Calculated properties

Compound, System, Method, Remark, Quadrupole coupling C_Q of ¹¹⁵In [MHz], Field-gradient asymmetry η
"InGaZnO4 (amorphous, low density, 5.53 g/cm³)", "In atom (bonded to 5 O and 1 H; to 5 O without the defect; 2.15 Å from the defect) at an O vacancy holding one H (charge -1; as H on metal; the missing O was bonded to 1 In, 1 Ga and 1 Zn; nearest metals Zn at 1.8 Å, In at 2.4 Å, Ga at 2.8 Å, In at 2.9 Å and Zn at 3.0 Å)", DFT (r2SCAN), "such values missed their lab check, which had only other elements; a learned potential made the glass; metals trap two of the electrons, and in HSE06 such forms are almost never as stable as charge +1; includes a lasting rearrangement of the glass", 174, 0.80